Simulation summary

| formula | case | method | remark | isotropic component of the aluminum-27 hyperfine interaction [MHz] | axial part b of the aluminum-27 hyperfine interaction (A∥ = A_iso + 2b) [MHz] |
|---|---|---|---|---|---|
| θ-Al2O3 | aluminum vacancy defect, charge -2, spin 1/2, on the Al site with 4 O at a mean 1.77 Å, about Cs symmetry, nucleus: Al with 6 O at 1.84 to 1.96 Å, part of the defect, 3.55 Å from the atom with the most spin | r2SCAN on HSE06 geometries | the isotropic part lacks core polarization | -0.79 | 0.42 |
| 2H-AlN | silicon incorporated on the nitrogen sublattice, charge +1, spin 1, about Cs symmetry, nucleus: Al with 4 N at 1.86 to 1.93 Å, 4.7 Å from the atom with the most spin, mean of 2 alike | r2SCAN on HSE06 geometries | the isotropic part lacks core polarization | 6.37 | 1.02 |